Nb2Mo2CN3 in P2/m (+1% uniaxial strain along [010]) was studied in PBE, where its cell parameter a equals 5.112 Å, its cell parameter along the b axis equals 2.989 Å, its lattice parameter c equals 5.497 Å, its ρ_calc equals 8.535 g/cm^3, its average nearest-neighbor distance ⟨dNN⟩ equals 2.183 Å and its min. C–1NN distance equals 2.174 Å. Within LDA, Cd3F2Br2Cl2 in #69 (ε = +1% along [001], all other strain components zero) is found to have an electron band mass of 0.28 m_0. NaLiTa2O6 in #65 was studied in PBE, where its electron band mass equals 0.44 m_0. Within MACE-MPA-0 (machine-learned potential), Hf2Ti2TaN5 in Imm2 is found to have an E_f of -1.62 eV per atom.